Calculated properties

r2SCAN+rVV10 gives polar orthorhombic (Pca21) HfO2 with Mg on 3.12% of the cation sites and compensating vacancies on 1.56% of the O sites (uniform cation-plane-crossing switching path through Pbcm (oxygen crosses), (111) film, ε_biax = -1%, one quasirandom Hf31MgO63 cell) a mean anion travel with respect to the cation sublattice of 0.680 Å and an average effective charge carried by an anion during switching of -2.02 e.